First-principles data

saddle point for O migration into the Si/Ti-terminated (210) surface of TiSi, axes b < c < a, 1.0 O atoms/nm², between its most stable site on the surface and that up to 2.15 Å deep / rev-vdW-DF2 / vibrational frequency of O in the fixed host (lower of two modes across the path) 551 cm⁻¹ / vibrational frequency of O in the fixed host (higher of two modes across the path) 694 cm⁻¹
amorphous In-Ga oxide (In:Ga = 2:1), O atom (bonded to 3 Ga; 2.63 Å from the defect) at interstitial H (charge -1; as H on metal; nearest metals Ga at 1.5 Å, In at 2.5 Å, Ga at 2.6 Å, Ga at 3.1 Å and In at 3.4 Å) / HSE06 on r2SCAN geometries (remark: such values missed their lab check; a learned potential made the glass; usually not the lowest form at this charge; includes a lasting rearrangement of the glass) / quadrupole coupling C_Q of ¹⁷O 5.71 MHz
the gas-phase abstraction Cu(P(CH3)3)(acac) + CH3 → Cu(CH3C(O)CHC(CH2)O)(P(CH3)3) + CH4, acac: acetylacetonate / ωB97X-D3(BJ) / C-H distance (reacting bond in the first reactant) 1.10 Å / C-H Mayer bond order (reacting bond in the first reactant) 0.96 / Hirshfeld charge on the Cu in the first reactant 0.29 e / Hirshfeld charge on the C at the reaction site in the first reactant -0.12 e
Al vacancy near the interface of Al0.5Ga0.5N strained in-plane to the GaN(0001) lattice, 3.5 Å into the Al0.5Ga0.5N from interface 2, the N face, (000-1), of GaN against Al0.5Ga0.5N, at a site bonded to 4 N / HSE (remark: one site in one model; this method missed its lab check) / vertical level above valence band of GaN (charge -2 to -3) 2.78 eV / relaxation energy after the vertical transition (charge -2 to -3) 0.72 eV / vertical level above valence band of GaN (charge -3 to -2) 1.48 eV / relaxation energy after the vertical transition (charge -3 to -2) 0.58 eV / mass-weighted displacement ΔQ between the charge states (-2/-3) 1.6 amu^½ Å
a C dangling bond (backed by three C, a C on a Si site of the top layer) with added S near the interface of SiO2 on the polar faces of 4H-SiC (model 4), 1.1 Å into the 4H-SiC from interface 1, the Si face, (0001), of 4H-SiC against SiO2 / HISS (remark: one site in one model; shallow levels aren't counted; a lower structure may be missing; a nearby site is lower; a lower state of another sort isn't counted; its depth differs with its charge) / stable charge with the Fermi level at the VBM of 4H-SiC 1 e / stable charge with the Fermi level at the CBM of 4H-SiC -1 e
outward hopping of N atoms at the CoSi(100) surface with Co/Si termination, 1.3 N atoms/nm², from its most stable site up to 2.15 Å deep to that on the surface / BEEF-vdW + harmonic transition-state theory on rescaled rev-vdW-DF2 geometries and vibrations (remark: not checked against measurements) / log10 of the rate constant in s⁻¹ (200 °C) 7.5 / log10 of the rate constant in s⁻¹ (300 °C) 8.5 / log10 of the rate constant in s⁻¹ (400 °C) 9.2
gaseous WF6, name: tungsten hexafluoride / G0W0@ωB97X-D3(BJ)//ωB97X-D3(BJ) (remark: not checked against measurements) / binding energy of occupied level 1 (counted from the highest, with levels of like energy grouped) 15.6 eV / binding energy of occupied level 2 (counted from the highest, with levels of like energy grouped) 16.3 eV / binding energy of occupied level 3 (counted from the highest, with levels of like energy grouped) 17.1 eV / binding energy of occupied level 4 (counted from the highest, with levels of like energy grouped) 18.7 eV / binding energy of occupied level 5 (counted from the highest, with levels of like energy grouped) 18.8 eV / binding energy of occupied level 6 (counted from the highest, with levels of like energy grouped) 19.6 eV
non-crystalline Ga2O3, Ga atom (neighbours O at 1.85, 1.87 and 1.87 Å; H at 1.60 Å; nearest metal Ga at 3.08 Å; 1.6 Å from the defect) at an O vacancy holding two H (charge 0; as two H on metals; the missing O was bonded to 3 Ga; nearest metals Ga at 1.7 Å, Ga at 2.1 Å, Ga at 2.9 Å, Ga at 3.2 Å and Ga at 3.5 Å) / r²SCAN (remark: such values missed their lab check; a learned potential made the glass; the sign means little, as η is near 1) / quadrupole coupling C_Q of ⁷¹Ga 12.4 MHz / field-gradient asymmetry η 0.97
the gas-phase ion-pair formation e⁻ + HfCl3(hmds) → HfCl2(hmds)⁺ (rearranged) + Cl⁻ + e⁻, hmds: bis(trimethylsilyl)amido / r2SCAN-D4//ωB97X-D3(BJ) (remark: not checked against measurements) / thermochemical threshold energy at 0 K 7.07 eV
bond cleavage in HCOOH* yielding CHOH* and O* on the (111) facet of Ir after preadsorption of 1.9 C5H4Et per nm², 1.61 nm² cell / harmonic transition-state theory on RPBE//rev-vdW-DF2 / log10 of the forward rate constant in s⁻¹ (200 °C) -6.8 / log10 of the forward rate constant in s⁻¹ (300 °C) -3.8 / log10 of the forward rate constant in s⁻¹ (400 °C) -1.7 / log10 of the backward rate constant in s⁻¹ (300 °C, per site at unit coverages) 3.9
reaction cyclo[C(CH)CCCHCH]* → cyclo[CCCCHCH]* + CH* on Al-terminated D023-ZrAl3(110) / harmonic transition-state theory on rev-vdW-DF2 (remark: this method missed its lab check on barriers) / log10 of the forward rate constant in s⁻¹ (200 °C) -4.7 / log10 of the forward rate constant in s⁻¹ (300 °C) -1.6 / log10 of the forward rate constant in s⁻¹ (400 °C) 0.6 / log10 of the backward rate constant in s⁻¹ (300 °C, per site at unit coverages) 2.2
Mg at the Cu(111)/Ta-terminated rock-salt TaN(111) coincidence interface, one solute atom per 0.72 nm², matched at 13:9 surface cells, rotated by 13.9°, TaN strained by -2.3% and -2.3% / GGA-PBEsol (remark: the same calculation in r2SCAN missed its lab check; an idealized interface, with no sites tried inside the TaN; the partner has distorted; the conductor would break within itself first) / Rice-Wang change in the work of separation per solute atom (negative if embrittling) (solute on the TaN fracture surface) -0.56 eV
Pca2_1 ZrO2 (101) slab in vacuum (8 cation layers), polar axis c, at -1.5% biaxial strain, with 1 × (OH⁻ added on the positive face and H⁺ added on the negative face) per 36 Å² cell / r2SCAN on r2SCAN+rVV10 geometries (remark: not checked against measurements; the bare film is only metastable) / energy change from the bare film (per pair of charges put on the faces, taking up H2O, negative if favorable) -3.469 eV
bare hexagonal La2O3(0001), ordered monolayer of the sulfonic acid C4H10O3S (R-SO3H → RSO3* + H*, R = butyl, H* on a surface anion), 2.99 molecules per nm², 2 per cell / rev-vdW-DF2 (remark: this kind of calculation missed its lab check; includes a rearrangement of the surface) / monolayer thickness (from the uncoated surface's top atom to the molecules', not counting H) 4.9 Å
(C_O + H) near the a-SiO2/a-InGaZnO4 interface (model 2), 1.7 Å into the amorphous SiO2 from interface 1 / r²SCAN (remark: one site in one model; the passivant doesn't stay bonded at the defect; includes a wider rearrangement of the stack; an unsure charge correction; the same calculation in HSE06 missed its lab check) / transition level above valence band of amorphous InGaZnO4 (+4/+1) 0.63 eV
Pca2₁ HfO2 with 6.25% Na on cation sites, compensated by vacancies on 4.69% of O sites, stress-free, one quasi-random Hf30Na2O61 cell, single domain, axis 1 the long one and 3 along the polarization as counted from fluorite / GGA-PBEsol (remark: not checked against measurements) / elastic constant C11 287 GPa / elastic constant C22 370 GPa / elastic constant C33 382 GPa / elastic constant C23 131 GPa / elastic constant C13 102 GPa / elastic constant C12 133 GPa
monoclinic HfO2 [P2_1/c], Si dopant on a Hf site paired with a Ti dopant on a Hf site, charge +1, spin 1/2, about C1 symmetry, nucleus: Hf with 7 O at 2.01 to 2.35 Å, 2.35 Å from the atom with the most spin / DD-PBE0 on HSE06 geometries (remark: a lower, rearranged state exists) / net spin on the atom (in its Voronoi cell) -0.013 electrons
polar orthorhombic (Pca21) Hf0.5Zr0.5O2, (011) film at +3% biaxial strain, one quasi-random Hf16Zr16O64 cell, uniform polarization reversal through the tetragonal structure / r2SCAN+rVV10 (remark: not checked against measurements; the tetragonal structure is distorted) / switching barrier 46.7 meV per formula unit / spontaneous polarization (half the charge switched along c) 43.7 μC/cm² / spontaneous polarization (normal to the film) 30.0 μC/cm²
wurtzite GaN [P63mc], Ca on Ga's site next to a vacancy of N, charge 0, atom: Ca with 3 N at 2.22 to 2.25 Å, part of the defect / HSE06 ΔSCF on r2SCAN geometries (remark: such values missed their lab check, which had only other elements) / core-level Ca 2p binding-energy shift (relative to Ca on Ga's site at charge -1) 1.08 eV
an extra Rh atom in amorphous GeS2, charge -1, Fermi level at mid-gap, mean over cells' lowest sites / DD-PBE0 on r2SCAN geometries (remark: not checked against measurements; a learned potential made the glass; the guest binds to a flaw of the glass in some cells) / solution energy (against a free Rh atom) -4.99 eV
amorphous Si2N2O terminated with 1.7 NH2, 3.4 OH and 3.4 NH groups per nm², etch step (*NH)(*O)Si(OH)2 + H2O(g) → (*O)Si(OH)3 + *NH2 (H2O breaking the Si-N back bond, with a neighbouring group of the surface as the proton's relay; once the site has reacted with 1 H2O), at the Si that starts bonded to O at 1.62, O at 1.63, O at 1.66 and N at 1.71 Å, whose 1.71 Å bond breaks, 1.18 nm² cell / transition-state theory on rev-vdW-DF2//r2SCAN+rVV10 (remark: r2SCAN+rVV10 missed its lab check on barriers; its edge-sharing tetrahedra may be unusually reactive; one patch of a glass that a learned potential made; one site of one small amorphous model; the surface is metastable, as it has a lower form) / log10 of the rate of crossing the barrier in s⁻¹ (from the gas at 1 Torr, per free site, 250 °C) -12.4 / log10 of the rate of crossing the barrier in s⁻¹ (from the gas at 1 Torr, per free site, 600 °C) -6.6 / log10 of the rate constant of crossing the barrier in s⁻¹ (from the adsorbed state, 25 °C) -23.9 / log10 of the rate constant of crossing the barrier in s⁻¹ (from the adsorbed state, 250 °C) -8.5 / log10 of the rate constant of crossing the barrier in s⁻¹ (from the adsorbed state, 600 °C) -0.3
reaction Ni(CH2CHCH2)(Cp)* → Ni(Cp)* + CH2CHCH2* on Ni-terminated δ-Ni2Si(100) (axes b < a < c) precovered with 5.7 CH3 per nm², 1.05 nm² cell / r2SCAN+rVV10//rev-vdW-DF2 (remark: the same calculation in rev-vdW-DF2 missed its lab check on clean surfaces' barriers; the layer rearranges into a higher form than its reference, and a lower one may exist) / activation barrier from the adsorbed reactant 1.48 eV / energy of the transition state relative to the gas-phase reactant 0.69 eV
O vacancy with 2 added F atoms near the amorphous HfO2/amorphous SiO2 interface, 0.8 Å into the amorphous SiO2 from interface 1 / HISS (remark: one site in one model; shallow levels aren't counted) / stable charge across the gap of amorphous HfO2 0.00 e
adlayer of dmap on Al-terminated Ni2Al3(10-11), 1.21 nm² cell, dmap: 1-dimethylamino-2-propoxide / r2SCAN+rVV10//rev-vdW-DF2 (remark: not checked against measurements) / mean formation energy per adsorbate (0.8 per nm², against CH4(g), H2O(g), NH3(g) and H2(g)) 2.34 eV / mean formation energy per adsorbate (1.7 per nm², against CH4(g), H2O(g), NH3(g) and H2(g)) 2.44 eV / mean formation energy per adsorbate (2.5 per nm², against CH4(g), H2O(g), NH3(g) and H2(g)) 2.73 eV / mean formation energy per adsorbate (4.1 per nm², against CH4(g), H2O(g), NH3(g) and H2(g)) 3.36 eV / mean formation energy per adsorbate (5.0 per nm², against CH4(g), H2O(g), NH3(g) and H2(g)) 3.75 eV
Mg-Mo co-doped h-BN-like GaN (12.5% Mg, 4.17% Mo of cation sites), constrained to be planar, stress-free, one quasi-random Ga40Mg6Mo2N48 cell / r2SCAN+rVV10 (remark: not checked against measurements) / energy relative to the wurtzite phase 331.5 meV per formula unit
amorphous mixed oxide of indium, gallium and zinc in the atomic proportions 4:2:3, O atom (of those within 4 Å) whose 1s level changes most at an O vacancy (charge +2) / LAK ΔSCF on r2SCAN geometries (remark: not checked against measurements; a learned potential made the glass; without the cell's charged background, about 0.2 eV higher per unit of positive charge; some sites aren't minima in HSE06; some sites include a lasting rearrangement of the glass) / core-level O 1s binding-energy shift (relative to its element's mean in the defect-free film, mean over 24 sites) 0.45 eV / core-level O 1s binding-energy shift (relative to its element's mean in the defect-free film, lowest of 24 sites) -1.02 eV / core-level O 1s binding-energy shift (relative to its element's mean in the defect-free film, highest of 24 sites) 1.52 eV / core-level O 1s binding-energy shift (relative to its element's mean in the defect-free film, mean over the 5 sites where it's bonded to 2 In, 1 Ga and 1 Zn) 0.67 eV / core-level O 1s binding-energy shift (relative to its element's mean in the defect-free film, mean over the 3 sites where it's bonded to 3 In) 0.00 eV
oxygen-vacancy–fluorine complex near the interface of o-Hf0.5Zr0.5O2(100) grown on a-SiO2, 1.9 Å into the amorphous SiO2 from interface 1 / r²SCAN (remark: one site in one model; not checked against measurements) / binding energy (positive if bound) relative to interstitial F 5.9 Å into the amorphous SiO2 (Fermi level at mid-gap of orthorhombic Hf0.5Zr0.5O2) 2.17 eV / binding energy (positive if bound) relative to interstitial F 5.9 Å into the amorphous SiO2 (Fermi level at the CBM of orthorhombic Hf0.5Zr0.5O2) 1.62 eV
clean (0001) surface of cobalt, Cl atom (in ClHSi; bonded to Si) of reacted SiH3Cl (split into ClH2Si (on Co) and H (on Co)), coverage 1.19 per nm² / r2SCAN ΔSCF on r2SCAN+rVV10 geometries (remark: its lab check passed, but had no case like this; other products may be lower) / core-level Cl 2p3/2 binding energy (from the Fermi level, calibrated to one measured line) 199.43 eV
additional H atom in a-W4N, mean over cells, without zero-point energy / RPBE on rescaled r2SCAN geometries (remark: not checked against measurements; for H in metallic glasses such barriers are mostly above the measured ones; a learned potential made the glass) / activation energy of permeation (per atom, from H2 gas) 0.82 eV / activation energy of diffusion 0.88 eV
near-interface Cu_Ga in an a-Al2O3/a-InGa3Zn2O8 stack, 0.4 Å into the amorphous InGa3Zn2O8 from interface 1, at a site bonded to 4 O / TASK (remark: one site in one model; the glass itself may hold the carrier; includes a wider rearrangement of the stack; involves a charge at which the stack's own anions bond to each other; not converged with the cell's size; an unsure charge correction; a broken-symmetry spin state; its depth differs with its charge) / transition level above valence band of amorphous InGa3Zn2O8 (+4/-1) 0.30 eV
amorphous gallium-zinc oxide (5:1 Ga:Zn), O atom (bonded to 2 Ga and 1 Zn; 3.71 Å from the defect) at interstitial H (charge +1; as a hydroxyl; nearest metals Ga at 2.3 Å, Zn at 2.3 Å, Ga at 2.7 Å, Ga at 3.0 Å and Ga at 3.6 Å) / HSE06 on r2SCAN geometries (remark: such values missed their lab check; a learned potential made the glass) / quadrupole coupling C_Q of ¹⁷O 4.68 MHz
clean wurtzite ZnO(10-10), ordered monolayer of the thiol C6H5F9S (R-SH → RS* + H*, R = 1H,1H,2H,2H-perfluorohexyl, H* on a surface anion), 1.99 molecules per nm², 1 per cell / rev-vdW-DF2 (remark: this kind of calculation missed its lab check) / monolayer thickness (from the uncoated surface's top atom to the molecules', not counting H) 5.3 Å